When cubic Laves phase LaNi$_2$ is calculated with phonons alone in r2SCAN, at 300 K, the electronic mean free path ℓ at T = 300 K calculated with r²SCAN is 5.0 nm.